Computed values

1. SrKSb (No. 194): r2SCAN+rVV10 formation energy -0.99 eV/atom
2. ZrLa3As5 (No. 193): r²SCAN formation energy -1.48 eV/atom
3. C15 Os2La: r²SCAN formation energy -0.03 eV/atom
4. TcSc2PtO6 (No. 65): r²SCAN formation energy -2.25 eV/atom
5. Mn2Ca5Na4Te9 (No. 139): r²SCAN formation energy -1.39 eV/atom
6. Fe3La4O12 (No. 148): r2SCAN+U formation energy -2.70 eV/atom
7. body-centered cubic Ag3PO4: r²SCAN formation energy -1.22 eV/atom [experiment: formation enthalpy -990 kJ/mol, or -1.28 eV/atom (cubic, 298 K)]
8. TiMnI5 (No. 40): r2SCAN+U formation energy -0.87 eV/atom
9. BiBaF6 (No. 1): r2SCAN+rVV10 formation energy -3.04 eV/atom
10. BiF3 (R-3): r2SCAN+D4 formation energy -2.45 eV/atom [experiment: BiF3 (phase not stated): formation enthalpy -887 kJ/mol (298 K)]
11. U4K3O13 (No. 139): r²SCAN formation energy -3.03 eV/atom
12. GaCu3Sr4O8 (No. 139): r²SCAN formation energy -2.06 eV/atom
13. ordered Na0.5Li0.5NiF3 (No. 146): r2SCAN+U formation energy -2.61 eV/atom
14. AuBiNa2O4 (No. 12): r²SCAN formation energy -1.11 eV/atom
15. ordered Ba0.5Ca0.5ZrO3 (No. 155): r²SCAN formation energy -3.54 eV/atom
16. ZnCsSb (No. 194): r2SCAN+rVV10 formation energy -0.50 eV/atom